Simulation summary

r²SCAN predicts that the (010) surface of Ca2AuSi2 (C2/m) (ending in Ca2AuSi2 over Ca2AuSi2) has a surface energy per unit area of 1.13 J/m2.

r2SCAN+rVV10 with HSE06 band edges predicts that C_Sb in BiMgSr2Sb (Cmc21, no. 36) has a ZPL position for electron capture by a center of charge 0 of 0.68 eV, a relaxation energy for electron capture in charge state 0 of 0.31 eV, a mean phonon energy Eph for capture of an electron by the 0 charge state of 20 meV, a lower bound on the electron–phonon coupling strength (Huang–Rhys S) for electron capture at defect charge 0 of 15.9, a classical electron capture barrier ΔEb (initial charge 0) of 0.11 eV and an emission peak energy for radiative electron capture in charge state 0 of 0.37 eV.

r²SCAN gives the B27 iron monoboride(210) surface (B termination above Fe) a surface energy per unit area of 2.16 J/m2.

HSE gives C_O-C_Al in alpha-aluminium oxide (remark: a level of C_Al–C_O may be missing) an association energy (energy cost of separating the pair) for C_Al^{+} + C_O^{2+} -> (C_Al-C_O)^{3+} of 3.98 eV, an association energy (energy cost of separating the pair) for C_Al^{+} + C_O^{-} -> (C_Al-C_O)^{0} of 4.16 eV, an association energy (energy cost of separating the pair) for C_Al^{0} + C_O^{-} -> (C_Al-C_O)^{-} of 5.39 eV and an association energy (energy cost of separating the pair) for C_Al^{-} + C_O^{2-} -> (C_Al-C_O)^{3-} of 4.34 eV.

HSE gives the (001) surface of Ba2BiO4 (P1) (ending in O over O, 2 Ba and 2 O, from the bulk band edges) an ionization potential of 2.67 eV.

r2SCAN+rVV10 with HSE06 band edges gives Ta_Cu in TaCu2AgSe4 (P-42m, no. 111) a number of singly occupied orbitals in the +2 charge state of 0.00, a number of singly occupied orbitals in the +1 charge state of 1, a number of singly occupied orbitals in the 0 charge state of 0.00 and a number of singly occupied orbitals in the -1 charge state of 1.

r2SCAN+rVV10 with HSE06 band edges predicts that P_i in CuPt-ordered InAs0.5P0.5 (R3m, no. 160) (under the most favorable growth conditions for the defect) has a ΔHf (EF = E_VBM + Eg/2) of 2.86 eV.

HSE predicts that the HfMgN2(001) surface (I41/amd, no. 141) (N termination above MgHf, from the bulk band edges) has an ionization potential of 4.79 eV.

r2SCAN with HSE06 band edges predicts that Hf_Na in Hf2Na5F13 (C2/m, no. 12) (Wyckoff position 2a (0, 0, 0)) has a number of singly occupied orbitals in the +3 charge state of 0.00, a number of singly occupied orbitals in the +2 charge state of 1, a number of singly occupied orbitals in the +1 charge state of 0.00, a number of singly occupied orbitals in the 0 charge state of 1, a number of singly occupied orbitals in the -1 charge state of 0.00 and a number of singly occupied orbitals in the -2 charge state of 1.

r2SCAN with HSE06 band edges gives V_Ba in post-aragonite barium carbonate a charge-state transition level (-/2-) referenced to the VBM of 1.70 eV and a charge-state transition level (-/2-) under the CBM of 4.77 eV.

r2SCAN+rVV10 with HSE06 band edges gives vanadium substituting for hafnium in SnHfS3 (Pnma, no. 62) a charge-state transition level (0/-) referenced to the VBM of 0.51 eV, a charge-state transition level (0/-) under the CBM of 1.16 eV, a charge-state transition level (-/2-) referenced to the VBM of 1.23 eV and a charge-state transition level (-/2-) under the CBM of 0.44 eV.

r²SCAN predicts that the Al2Ti(010) surface (Cmmm, no. 65) (Al termination above Ti) has a surface energy per unit area of 1.70 J/m2.